First-principles data

rhombohedral LaAlO3 (R-3c), C on La's site by G0W0@r2SCAN + r2SCAN relaxation energies (remark: r2SCAN misplaces the host's 4f levels; a charge may not be stable; an unsure finite-size correction; the host's gap may be too narrow; not converged with the cell's size; not checked against measurements) → ε(2-/3-) − E_v 5.68 eV
bixbyite yttrium oxide, aluminum–nitrogen complex (Al_Y–N_O), charge +2, spin 1/2, on the Y site with 6 O at a mean 2.28 Å, about C1 symmetry, nucleus: O with 1 Al at 1.81 Å and 3 Y at 2.30 to 2.45 Å, 2.73 Å from the atom with the most spin by HSE06 → integrated p spin density inside the atomic PAW sphere 0.010 electrons
wurtzite GaN with Zn on 4.17% of the cation sites and Sn on 4.17% of the cation sites, stress-free, one quasi-random Ga44Zn2Sn2N48 cell, uniform polarization reversal through the layered hexagonal structure by LDA (remark: not checked against measurements) → energy barrier to polarisation reversal, ΔE_b 459.9 meV per formula unit, ΔE(reversed − initial), same dopant site occupancy 1.3 meV per formula unit, half of the polarisation reversal 2P_s along the c-axis 135.1 μC/cm2
CH3C(CH2)CH3 on the Al-terminated (100) surface of NiAl by rev-vdW-DF2 (remark: this method missed its lab check on binding energies) → free energy of adsorption with harmonic vibrational contributions at 200 °C and 10 Pa -0.32 eV, free energy of adsorption with harmonic vibrational contributions at 300 °C and 10 Pa -0.05 eV, free energy of adsorption with harmonic vibrational contributions at 400 °C and 10 Pa 0.21 eV
TiN (Fm-3m), Ga migration by the vacancy mechanism, on N's site, paired with a vacancy of N by optB86b-vdW on r2SCAN geometries (remark: the same calculation in r2SCAN missed its lab check) → activation energy of diffusion at a fixed vacancy concentration 2.83 eV
SiH3CH3 adsorbed on Si-terminated C54-TiSi2(111) precovered with 8.8 Br per nm², 1.36 nm² cell by optB88-vdW//rev-vdW-DF2 (remark: the same calculation in rev-vdW-DF2 missed its lab check on clean surfaces; the surface itself rearranges; an adsorbed state may be short-lived; the layer has a lower arrangement that the search missed; the search may have missed a lower arrangement of the layer; may include a further rebuilding of the surface; the layer is metastable) → chemisorption or physisorption energy (negative if bound) -0.36 eV
amorphous oxide of In and Zn in the atomic ratio 1:5, O atom (neighbours Zn at 1.98 Å (which has 4 O), In at 2.05 Å (4 O), In at 2.07 Å (5 O); 2.35 Å from the defect) at an O vacancy (charge +2; the missing O was bonded to 2 In and 2 Zn; nearest metals In at 2.4 Å, In at 2.5 Å, Zn at 2.6 Å, Zn at 2.6 Å and Zn at 3.4 Å), 1 eV broadening, energy scale calibrated to ZnO's measured peak by LAK with a full core hole on r2SCAN geometries (remark: such values missed their lab check; a learned potential made the glass) → rising-edge energy at 0.25 Mb in the O K-edge absorption spectrum 531.22 eV, O K-edge XAS centroid (528–548 eV) 538.13 eV, position of the 1st of 2 absorption peaks at the O K edge 532.4 eV, energy of the 2nd of 2 peaks in the O K-edge XANES 541.1 eV
aqueous oxidation of the Si-Si bond of SiF-Si across the dimer of a nine-atom cage cut from Si(100) and capped with H (a cluster model of silicon) by HO2⁻, 3 further explicit waters, etchant at 1 mol/L, multistep oxidation by ωB97M-V/C-PCM//B3LYP-D4 (remark: this method missed its lab check) → ΔG(INT) vs. separated reactants (adduct, 25 °C) -26.8 kJ mol⁻¹, relative Gibbs energy of TS2 at 25 °C (forming Si-O, breaking Si-Si and O-O, transferring H, separated reactants = 0) -5.0 kJ mol⁻¹
MoP (molybdenum phosphide) (P-6m2, hexagonal), cadmium substitutional on molybdenum by optB86b-vdW on r2SCAN geometries (remark: not checked against measurements) → heat of solution of cadmium (references: bulk Cd and bulk Mo) 3.67 eV
fluorinated monoclinic HfO2(001) (7.6 bridging fluorine atoms per square nanometre), modified by replacement of O with 2 fluorine atoms, 5.7 per square nanometre, recoil ejection of F from the surface, kick along the outward normal to the F atom, which has 3 F-Hf bonds to the surface and lies 2.37 Å below the highest atom, 1.06 nm² cell at 0 K by HSE06 on r2SCAN geometries (remark: not checked against measurements) → rigid dissociation energy for loss of neutral F (no atoms relaxed) 7.05 eV
shorted FeCAP made of (001)-oriented Pca21 HfO2 and Mo(110) electrodes, 8 cation planes thick, bcc Mo strained to fit the film, abrupt single-domain model, polarization counted from cubic fluorite, with 1/2 O added for each outermost cation at its top interface, polarized away from the top interface, planes counted from the interface that the polarization points away from by r2SCAN+rVV10 (remark: not checked against measurements) → out-of-plane polar off-centering of cations relative to anions in cation plane 7 0.32 angstrom
amorphous 2:1:2 indium-gallium-zinc oxide, O atom (bonded to 1 In and 2 Zn; to 1 In and 3 Zn without the defect; 1.89 Å from the defect) at an O vacancy (charge +2; the missing O was bonded to 3 In and 1 Zn; nearest metals Zn at 2.0 Å, In at 2.2 Å, In at 2.6 Å, Zn at 2.8 Å and In at 3.2 Å) by HSE06 on r2SCAN geometries (remark: such values missed their lab check; a learned potential made the glass) → C_Q(¹⁷O) 5.24 MHz
Zn and Zr co-doped wurtzite Al0.75Sc0.25N (4.17% and 4.17% of cation sites, respectively), stress-free, one quasi-random Al32Sc12Zr2Zn2N48 cell, lowest unconstrained path found for polarization reversal in 48 formula units by r2SCAN+rVV10 → volume per cation at the transition state 23.24 Å3, c/a ratio at the transition state 1.533, computed E_g (at the transition state) 3.05 eV
diamond cubic silicon, indium–chromium complex (In_Si–Cr_i), charge +1, spin 2, about Cs symmetry, nucleus: Si with 4 Si at 2.32 to 2.42 Å and 1 Cr at 2.52 Å, 2.52 Å from the atom with the most spin, mean of 2 alike by r2SCAN on HSE06 geometries → ∫(ρ↑ − ρ↓) dV over the atom's Voronoi cell 0.074 electrons
bare β-Ga2O3(010), band of the skeletal bend at Mo bonded to Cl and four O (mixed with the skeletal bend at Ga bonded to Cl and three O; one mode per cell) at the reacting site after the step MoO2Cl2 → MoO2Cl* + Cl*, 1.4 nm² cell by PBEsol (remark: not checked against measurements; other bonds also changed, which the equation doesn't show; the product may have lower forms; less sure, as it couples to atoms that were held) → IR intensity per cell with the field normal to the surface 15 km/mol
baddeleyite (zirconia), vanadium substitutional on zirconium, net spin 0 μB at charge +1 and 1 μB at charge 0 by HISS (remark: such values missed their lab check) → energy released on relaxing charge state +1 from the equilibrium geometry of charge state 0 to its own 1.17 eV, Huang–Rhys factor on the q = +1 potential energy surface, starting from the q = 0 structure 25, effective phonon frequency ħΩ for charge state +1 in the +1/0 configuration coordinate diagram 42 meV, energy released on relaxing charge state 0 from the equilibrium geometry of charge state +1 to its own 1.38 eV, Huang–Rhys factor on the q = 0 potential energy surface, starting from the q = +1 structure 36, effective phonon frequency ħΩ for charge state 0 in the +1/0 configuration coordinate diagram 34 meV
Hf(NH2)Cl4(ad) → Hf(HCl)(NH)Cl3(ad) on HfN(100) (Hf/N-terminated) by harmonic transition-state theory on optB88-vdW//rev-vdW-DF2 (remark: the same calculation in rev-vdW-DF2 missed its lab check on barriers; no saddle was found on the path) → 200 °C forward rate constant, log10(k/s⁻¹) -3.8, 300 °C forward rate constant, log10(k/s⁻¹) -0.5, 400 °C forward rate constant, log10(k/s⁻¹) 1.8
amorphous 1:3:6 indium-gallium-zinc oxide, O atom (bonded to 4 Zn; 3.69 Å from the defect) at an O vacancy holding two H (charge 0; as two H on metals; the missing O was bonded to 2 Ga and 1 Zn; nearest metals Ga at 1.8 Å, Ga at 1.9 Å, Zn at 2.5 Å, Ga at 2.6 Å and Zn at 3.2 Å) by LAK on r2SCAN geometries (remark: such values missed their lab check; a learned potential made the glass) → C_Q(¹⁷O) 1.26 MHz
RhSi (Pnma), Zr migration by the vacancy mechanism, on Rh's site, paired with a vacancy of Rh, axes b < a < c by PBEsol on r2SCAN geometries (remark: the same calculation in r2SCAN missed its lab check; may not be converged with the cell's size; an upper bound) → activation energy of diffusion at a fixed vacancy concentration 2.28 eV
(101)-oriented alpha-cristobalite SiO2 with 4.9 Q3 Si-OH surface sites per nm², band of the bend of CH bonded to two C and Hf (the highest in wavenumber of 4 such; 2 modes per cell) at the reacting site after the step O-H* + Hf(MeCp)2Me(OMe) → O-Hf(MeCp)2Me* + MeOH, 1.6 nm² cell by r2SCAN+rVV10 (remark: such values missed their lab check in r2SCAN+rVV10; the product may have lower forms) → harmonic band position averaged over modes with intensities as weights 1257 cm⁻¹, harmonic frequency of the deuterated isotopologue (D replacing H) 1001 cm⁻¹
the reactant complex of the gas-phase protolysis Ti(OH)2Br2 + H2O → Ti(OH)3Br + HBr, singlet by r2SCAN-D4//ωB97X-D3(BJ) (remark: not checked against measurements) → enthalpy relative to the separated reactants at 298 K -41.6 kJ mol⁻¹
amorphous oxide of In and Ga in the atomic ratio 2:1, O atom (neighbours Ga at 1.90 Å (which has 5 O), Ga at 1.99 Å (4 O), In at 2.13 Å (6 O), In at 2.43 Å (6 O); 2.79 Å from the defect) at an O vacancy (charge +2; the missing O was bonded to 1 In and 2 Ga; nearest metals Ga at 2.3 Å, Ga at 2.4 Å, In at 2.4 Å, Ga at 3.1 Å and Ga at 3.1 Å), 1 eV broadening, energy scale calibrated to ZnO's measured peak by r2SCAN with a full core hole (remark: not checked against measurements; a learned potential made the glass; the structure isn't a minimum in HSE06; includes a lasting rearrangement of the glass) → O K-edge XANES peak height (absolute cross section, peak 1 of 4) 0.81 Mb, O K-edge XAS intensity at the top of peak 2 of 4 (as a cross section) 0.84 Mb, σ_abs at the 3rd of 4 O K-edge peaks 0.89 Mb, O K-edge XAS peak cross-section (peak 4 of 4) 0.42 Mb
gas-phase ion-pair formation e⁻ + CoCp(C2Me2)(CO) → Co(C2Me2)(CO)⁺ + Cp⁻ + e⁻, C2Me2: 2-butyne by PBE0-D3(BJ)//ωB97X-D3(BJ) (remark: not checked against measurements) → thermochemical threshold at 0 K 7.24 eV
reaction 2 Pt(s) + SiH4(g) → Pt2Si(s) + 2 H2(g) by optB88-vdW//rev-vdW-DF2 (remark: not checked against measurements) → ΔE_rxn (electronic) -2.11 eV, Δ_rG at 200 °C, p_i = 1 bar for every gas -2.61 eV, Δ_rG at 300 °C, p_i = 1 bar for every gas -2.70 eV, Δ_rG at 400 °C, p_i = 1 bar for every gas -2.80 eV